According to WC, trigonal Sc2InAlN4 (scandium indium aluminum nitride) in P3m1, No. 156 has a conduction-band effective mass of 0.25 mₑ.